DFT results

PtAl (space group P213), free-standing 1.22 nm thick (100) film, 10 atomic layers, both faces Al/Pt-terminated and cut 0.92 Å above the next Al/Pt layer, with 4.2 H atoms/nm² adsorbed in an ordered layer on the top face by RPBE on rescaled r²SCAN geometries (remark: not checked against measurements) -> adsorption energy per H atom (against ½ H2, negative if bound, without zero-point energy) -0.07 eV
nickel monosilicide (space group No. 62), free-standing 1.11 nm thick (001) film, slab of 16 atomic layers cleaved to leave Si 0.59 Å above the underlying Ni plane on each face, upper face carrying an ordered array of 5.9 H adatoms per nm² by RPBE on rescaled r²SCAN geometries (remark: not checked against measurements) -> adsorption energy per H atom (against ½ H2, negative if bound, without zero-point energy) -0.37 eV
CuAl2 (space group I4/mcm), free-standing 1.1 nm thick (100) film, 11 atomic layers, both faces Al-terminated and cut 1.09 Å above the next Al layer, with 3.5 H atoms/nm² adsorbed in an ordered layer on the top face by r²SCAN (remark: not checked against measurements; partly reconstructed from the ideal cut) -> adsorption energy per H atom (against ½ H2, negative if bound, without zero-point energy) -0.25 eV